DFT results

r2SCAN+rVV10 predicts that a free-standing (101) slab of tetragonal (P42/nmc) HfO2 with 5 cation layers (top and bottom surfaces each with 2 H2O added per 45 Å², Miller indices of the 3.6 × 3.6 × 5.2 Å cell) (remark: not checked against measurements; it may have no barrier to the lower form; only metastable) has a spacing between cation layers 1 and 2 (counted from the surface, mean of both faces) of 2.947 Å and a spacing between cation layers 2 and 3 (counted from the surface, mean of both faces) of 2.936 Å. r2SCAN+rVV10 gives a freestanding (110)-oriented monoclinic ZrO2 (P21/c) thin film with a thickness of 8 cation layers (H2O coverage of 1 per 39 Å² on each side) (remark: not checked against measurements) a spacing between cation layers 1 and 2 (counted from the surface, mean of both faces) of 1.352 Å, a spacing between cation layers 2 and 3 (counted from the surface, mean of both faces) of 2.222 Å, a spacing between cation layers 3 and 4 (counted from the surface, mean of both faces) of 1.469 Å and a spacing between cation layers 4 and 5 (counted from the surface, mean of both faces) of 2.167 Å. r2SCAN+rVV10 gives a freestanding (-101)-oriented monoclinic Hf0.5Zr0.5O2 (P21/c) thin film with a thickness of 8 cation layers (ordering: alternating Hf/Zr planes, surface substitution: O → 2 F, substitutions per face per cell: 3, cell area: 35 Å²) (remark: not checked against measurements) a spacing between cation layers 1 and 2 (counted from the surface, mean of both faces) of 2.165 Å, a spacing between cation layers 2 and 3 (counted from the surface, mean of both faces) of 2.013 Å, a spacing between cation layers 3 and 4 (counted from the surface, mean of both faces) of 1.962 Å and a spacing between cation layers 4 and 5 (counted from the surface, mean of both faces) of 1.953 Å. r2SCAN+rVV10 gives a free-standing (10-10) film of 13 cation layers cut from α (corundum, R-3c) Al2O3 (indexed on a 4.8 × 4.8 × 13.0 Å cell, bare) (remark: not checked against measurements) a spacing between cation layers 1 and 2 (counted from the surface, mean of both faces) of 1.373 Å, a spacing between cation layers 2 and 3 (counted from the surface, mean of both faces) of 1.469 Å, a spacing between cation layers 3 and 4 (counted from the surface, mean of both faces) of 1.326 Å, a spacing between cation layers 4 and 5 (counted from the surface, mean of both faces) of 1.403 Å, a spacing between cation layers 5 and 6 (counted from the surface, mean of both faces) of 1.360 Å and a spacing between cation layers 6 and 7 (counted from the surface, mean of both faces) of 1.375 Å. r2SCAN+rVV10 predicts that an unsupported 6-cation-layer slab model of the rutile (P42/mnm) TiO2 (101) surface (bare slab subjected to a biaxial strain of +2%) (remark: not checked against measurements) has a spacing between cation layers 1 and 2 (counted from the surface, mean of both faces) of 2.313 Å, a spacing between cation layers 2 and 3 (counted from the surface, mean of both faces) of 2.518 Å and a spacing between cation layers 3 and 4 (counted from the surface, mean of both faces) of 2.419 Å.